Computed values

Q: What does r2SCAN+rVV10 give for a single W adatom on Cu(100) (remark: functionals disagree on its spin)?
A: The distance to the nearest Cu atom (at its lowest site) is 2.50 Å, the height above the clean surface's outermost atom (at its lowest site) is 1.74 Å, the Bader charge (at its lowest site) is 0.25 e and the magnitude of its Hirshfeld spin moment (at its lowest site) is 3.30 μB.